4H-SiC, Au-for-C substitution, 4H structure, h site of the C sublattice, defect charge +1, 1 × 10^20 defects per cm³, scattering by free carriers omitted | r2SCAN + T-matrix and Boltzmann transport (remark: this method missed its lab check on dopants that give free carriers; the defect's scattering is probably a little low) | average inverse relaxation time for phonon-defect scattering at 2 THz: 25 ns⁻¹ | average inverse relaxation time for phonon-defect scattering at 3 THz: 280 ns⁻¹ | average inverse relaxation time for phonon-defect scattering at 4 THz: 100 ns⁻¹ | average inverse relaxation time for phonon-defect scattering at 6 THz: 270 ns⁻¹ | average inverse relaxation time for phonon-defect scattering at 8 THz: 180 ns⁻¹ | average inverse relaxation time for phonon-defect scattering at 12 THz: 160 ns⁻¹